YAu3Ga2(100) (space group C2/m, no. 12), 22.9 Å thick film by HSE06 → mean density of states in a window of roughly ±0.2 eV centred on E_F 0.292 states/eV per atom